r2SCAN+rVV10 gives Si(111):OH (1 ML OH on the top Si atoms) after substitution of 0.9 OH nm⁻² by Cl (1.15 nm² cell) a broken back-bond count per simulation cell of 0.

r2SCAN+rVV10 predicts that Pd(111) + 22.9 O/nm² (adsorbed on the bare surface) (0.79 nm² cell) (remark: a rebuilt layer, which a real surface needn't reach; its electronic state is in doubt; r2SCAN+rVV10's magnetism here may be an artefact) has a broken back-bond count per simulation cell of 45.

r2SCAN+rVV10 gives the 4H-SiC(000-1) surface with every top-layer C capped by one H, after 6.1 H per nm² are exchanged for I (0.98 nm² cell) (remark: on the hexagonally stacked one of this polytype's two terraces) a broken back-bond count per simulation cell of 0.

r2SCAN+rVV10 gives hydroxylated MgO(111), with 13.1 bridging OH per nm², after replacing 6.6 OH per nm² by Br (0.92 nm² cell) (remark: a rebuilt layer, which a real surface needn't reach) a broken back-bond count per simulation cell of 3.

r2SCAN+rVV10 predicts that O-substituted ZrN(100) (1.2 N per nm² replaced, starting from the bare surface) (0.84 nm² cell) has a broken back-bond count per simulation cell of 0.

r2SCAN+rVV10 gives a reorganized form of the bare monoclinic ZrO2 (001) facet after HCl adsorption to a coverage of 8.4 nm⁻² (1.07 nm² cell) (remark: a rebuilt layer, which a real surface needn't reach) a broken back-bond count per simulation cell of 4.

r2SCAN+rVV10 predicts that Mo(211) + 16.5 S/nm² (adsorbed on the bare surface) (0.97 nm² cell) (remark: a rebuilt layer, which a real surface needn't reach; r2SCAN+rVV10's magnetism here may be an artefact) has a broken back-bond count per simulation cell of 24.

r2SCAN+rVV10 gives GaN (10-10) surface, bare before adsorption, with 8.1 × 10¹⁴ H atoms/cm² adsorbed (0.99 nm² cell) a broken back-bond count per simulation cell of 0.

r2SCAN+rVV10 gives the initially bare (110) surface of rutile SnO2 after exchanging 4.7 oxygen atoms per square nanometer for 2 fluorine atoms apiece (1.29 nm² cell) (remark: sensitive to the slab's thickness) a broken back-bond count per simulation cell of 0.

r2SCAN+rVV10 gives a slab of W(110) with preadsorbed O (0.50 ML, 2×1 pattern, threefold hollow positions) and 21.2 F atoms subsequently adsorbed per nm² (1.13 nm² cell) (remark: a rebuilt layer, which a real surface needn't reach) a broken back-bond count per simulation cell of 19.

r2SCAN+rVV10 predicts that anatase TiO2(001) following replacement of oxygen by fluorine on the bare surface, 10.9 O/nm² removed and 2 F added per O (1.28 nm² cell) (remark: a rebuilt layer, which a real surface needn't reach; the starting surface has a lower form) has a broken back-bond count per simulation cell of 1.

r2SCAN+rVV10 gives a rearranged form of amorphous Al2O3 with F, after replacing 3.6 O per nm² by 2 F each (1.11 nm² cell) (remark: a rebuilt layer, which a real surface needn't reach; one patch of a glass that a learned potential made) a broken back-bond count per simulation cell of 12.

r2SCAN+rVV10 predicts that the initially clean α-MoO3(010) surface after adsorption of 10.8 HBr molecules per nm² (1.29 nm² cell) (remark: a rebuilt layer, which a real surface needn't reach; the slab may be too thin) has a broken back-bond count per simulation cell of 9.